Simulation summary

Crystal & Symmetry & Case & observed & Theory & Remark & Result \\
\hline
orthorhombic CoCu$_{3}$ & Pmmm, No. 47 & - & - & PBEsol+SOC & - & density of states within about 0.2 eV of the Fermi energy 0.831 states/eV per atom; highest spin moment of any atom 1.442 μ_B; largest magnitude of the atomic orbital moment μ$_{L}$ 0.089 μ_B \\
cubic ZrCa$_{6}$O$_{8}$ & Fm$\bar{3}$m, No. 225 & - & - & PBEsol & - & isotropic Poisson ratio (VRH) 0.225; longitudinal sound velocity v$_{l}$ (polycrystalline) 7.524 km s⁻¹; polycrystalline transverse sound velocity 4.481 km s⁻¹; elastic-constant Debye temperature T$_{D}$ 609.5 K \\
monoclinic Ni$_{4}$Pt$_{4}$FeMn & P2/m, No. 10 & - & - & LDA & not the ground state; doubtful: it includes the strain energy of another functional's geometry & mixing energy relative to FePt$_{2}$Ni$_{2}$ and MnPt$_{2}$Ni$_{2}$ in the R$\bar{3}$m structure 4.594 meV atom⁻¹ \\
orthorhombic CaAu & Cmcm, No. 63 & - & - & LDA & - & volume 26.2 Å³ per atom \\
orthorhombic Ta$_{2}$Ba$_{2}$O$_{7}$ & Imma, No. 74 & with the lattice vectors of Ba$_{2}$Bi$_{2}$O$_{7}$ & - & PBEsol & - & frequency of the lowest Γ-point optical mode (negative values denote imaginary frequencies) -227.2 1/cm \\
SrZn2GaSi & I4mm & +0.8% uniaxial strain along [100] & - & r2SCAN+D4 & - & density of states within about 0.2 eV of the Fermi energy 0.233 states/eV per atom; energy difference ΔE with respect to the unstrained lattice 0.396 meV atom⁻¹; stress along the uniaxial loading direction (positive for tension) 0.887 GPa \\
CuHg2BS4 & I-4 & +0.75% uniaxial strain along [100] & - & PET-OMat-S (machine-learned potential) & without LO-TO splitting & top zone-centre optical mode 584 1/cm \\
hexagonal cobalt carbodiimide & P6$_{3}$/mmc, No. 194 & - & - & r2SCAN & without LO-TO splitting & top zone-centre optical mode 1990 1/cm \\
tetragonal ZnPt$_{2}$TiLa & I$\bar{4}$m2, No. 119 & - & - & r2SCAN & - & unit cell dimension a 4.070 Å; lattice parameter c 11.98 Å; D$_{calc}$ 10.75 g/cm3; mean NN distance 2.718 Å \\
cubic SnPtYLi & F$\bar{4}$3m, No. 216 & - & - & rMS-RPBEl & - & average electron effective mass 1.08 mₑ \\
cubic WMo$_{3}$ & Fm$\bar{3}$m, No. 225 & - & - & PET-OMat-S (machine-learned potential) & - & volume 15.9 Å³ per atom \\
tetragonal YSm$_{2}$Mg & P4mm, No. 99 & - & - & PBEsol & - & density of states within about 0.2 eV of the Fermi energy 4.571 states/eV per atom; mean carrier speed at the Fermi energy 0.652 10⁵ m/s; degree of spin polarisation around E$_{F}$ 73.32 %; arithmetic mean of the Voigt and Reuss shear moduli 14.66 GPa; polycrystalline Young's modulus (Hill) 37.27 GPa; stiffness matrix element C11 42.79 GPa \\
wurtzite-derived Mg2SbN3 & Cmc21 & -2.4% uniaxial strain along [001] & - & PET-OMat-S (machine-learned potential) & - & isotropic average of the lattice thermal conductivity tensor at 300 K 32.60 W m⁻¹ K⁻¹; direction-averaged lattice contribution to the thermal conductivity at 300 K with every element isotopically pure 33.76 W m⁻¹ K⁻¹ \\
monoclinic calcium tungsten oxide & P2/c, No. 13 & - & CaWO4 (scheelite, I41/a): highest zone-centre phonon = 912 cm⁻¹ (single crystal, Raman, Ag mode) & r2SCAN & without LO-TO splitting & top zone-centre optical mode 911 1/cm \\
tetragonal SnY$_{2}$CaN & P4/mmm, No. 123 & - & - & r2SCAN & - & E$_{f}$ -1.21 eV/atom \\
Ca3BAsO3 & P63/mmc & - & - & MACE-MPA-0+D3(BJ) (machine-learned potential) & - & volume 16.2 Å³ per atom \\